GaBr2 in Cm, on the lattice of GaI2 / r2SCAN (remark: doubtful) / CBM effective mass 1.19 m_e
AgAs₂BiSe₆, free-standing 2D crystal / PBEsol / direction-averaged hole mass mh (harmonic mean) 0.220 m_e
CoMoWTi in Imm2 / SCAN+rVV10 / N(E) within ~0.2 eV of EF 0.742 states/eV per atom / average Fermi velocity 4.164 10⁵ m/s / spin polarisation near the Fermi level 21.07 % / highest spin magnetic moment among all atomic sites 1.520 μB
TlSr₃ in P4/mmm, using the Sr₃Al cell parameters / PET-OMat-S (machine-learned potential) / K0 17 GPa
WTaSi₄ in P4/nmm / HSE06 / calculated Eg 0.00 eV
Ag₆Ti₂HfMg₃ in Cmmm / PBEsol / magnetization M 0.18 Bohr magnetons per atom
Ag₉Cr₂Ti in P4/mmm / HSE06 / V/N 17.9 Å³ per atom
Ni₃Co₃Fe in I4mm / HSE06 / heat of formation -0.11 eV/atom